Calculated properties

We ran r²SCAN on Co2NiB2 (C2/m) and found that its magnetic moment per atom is 0.00 μB per atom.
We ran r2SCAN+U on ZnFeO2 (Cm) and found that its calculated minimum vertical gap between the valence and conduction bands is 0.33 eV.
We ran r²SCAN on the (1 0 5) Ni2Pd3 surface (I4/mmm) and found that its surface formation energy is 1.53 J/m^2.
When ScGeO2(BO3) (P-1) is calculated with r²SCAN, the formation energy from the elements is -2.65 eV per atom.
When Co3Si5 (R-3m) is calculated with r²SCAN, the bulk modulus is 212 GPa.
We ran r2SCAN+rVV10 on MgScSbO5 (P21/c) and found that its V/N is 10.7 Å³/atom.
We ran r²SCAN on LuNiO3 (Cmc21) and found that its bulk modulus is 164 GPa.
We ran r²SCAN on MgHfZn2 (P3) and found that its V/N is 17.5 Å³/atom.
When Bi2ZrO5 (P-1) is calculated with r2SCAN+rVV10, the density is 8.86 g cm⁻³, the energy relative to the most stable decomposition products is 78 meV/atom and the cohesion energy is 5.35 eV per atom.
When BiThPaO6 (Imm2) is calculated with r²SCAN, the density is 10.10 g cm⁻³, the energy relative to the most stable decomposition products is 12 meV/atom and the cohesion energy is 6.80 eV per atom.
We ran r2SCAN+U on BaMnCrO6 (Pc) and found that its density is 4.44 g cm⁻³ and its energy relative to the most stable decomposition products is 37 meV/atom.
We ran r2SCAN+U+rVV10 on V2MoO7 (P-1) and found that its V/N is 10.5 Å³/atom.
We ran r²SCAN on the (1 0 1) LuCr2Ga4 surface (I4/mmm) and found that its work function is 4.58 eV.
When Th2PTe (R-3m) is calculated with r2SCAN+rVV10, the bulk modulus is 92 GPa.
When YFe3Si2 (P63/mmc) is calculated with r²SCAN, the bulk modulus is 124 GPa.
We ran r²SCAN on the (0 0 1) OII-HfO2 surface and found that its valence band maximum below the vacuum level is 7.84 eV.
When VSb2Se7 (P-1) is calculated with r2SCAN+rVV10, the formation energy from the elements is -0.32 eV per atom.
When SrNiAlSi2 (P4/nmm) is calculated with r²SCAN, the density is 4.32 g cm⁻³, the cohesion energy is 4.36 eV per atom and the total density of states (TDOS) at EF is 0.339 per eV per atom.
When ScNb3B8 (P6/mmm) is calculated with r²SCAN, the magnetic moment per atom is 0.00 μB per atom.
We ran r²SCAN on Zn3MnVN4 (C2) (remark: the magnetic order is undecided) and found that its largest local moment is 3.55 μB, its net magnetization is 0.00 T, its magnitude of the spin polarization at the Fermi level is 0.00 % and its energy of the lowest non-ferromagnetic order relative to the ferromagnetic state is -117 meV per magnetic atom.
We ran r2SCAN+U on NiTiSiO5 (P-1) and found that its calculated energy band gap is 2.73 eV.
When CsTaS4 (Cc) is calculated with HSE, the V/N is 30.6 Å³/atom.
We ran r²SCAN on Ba8Sc2Cr4Hf5Ge2V2O20 (P4/mmm) and found that its shear modulus μ is 75 GPa and its modulus of elasticity is 187 GPa.
We ran PBEsol+DMFT at 600 K with a fixed double counting, paramagnetic on Co4PdS5 (I-4) (double counting: fixed, bands: pbesol, kelvin: 600) and found that its band gap of the paramagnetic state from DMFT is 0.0 eV, its DFT+DMFT mass enhancement factor is 2.10, its Sommerfeld constant per formula unit calculated within DMFT is 67.8 mJ/(mol K²), its DMFT long-time local moment along one axis in the paramagnetic state, maximum over sites is 0.92 μB and its largest equal-time local moment along one axis in DMFT is 1.75 μB.
We ran DD-RSH-CAM with spin-orbit coupling on Li3HTeO5 (P-1) and found that its calculated smallest vertical gap relative to the band gap Eg, both from DD-RSH-CAM is 0.04 eV.
When Mo4Ir5Ge (P21/m) is calculated with r²SCAN, the formation energy from the elements is -0.26 eV per atom.
We ran r²SCAN on the (1 0 5) BiZr2O2 surface (I4/mmm) and found that its work function is 4.11 eV.
When Th4NiC2N2 (I4/mmm) is calculated with r²SCAN, the shear modulus μ is 68 GPa and the modulus of elasticity is 178 GPa.
We ran r²SCAN on SrCdAlF7 (Pbca) and found that its density is 4.78 g cm⁻³, its energy relative to the most stable decomposition products is 8 meV/atom and its cohesion energy is 4.84 eV per atom.
When YCu5S4 (P-1) is calculated with r2SCAN+rVV10, the density is 5.29 g cm⁻³, the energy relative to the most stable decomposition products is 55 meV/atom and the cohesion energy is 4.46 eV per atom.
When Mg3Ta2N4 (R-3m) is calculated with r²SCAN, the V/N is 11.5 Å³/atom.
We ran r2SCAN+U on Ta2MoO7 (C2/c) and found that its formation energy from the elements is -2.84 eV per atom.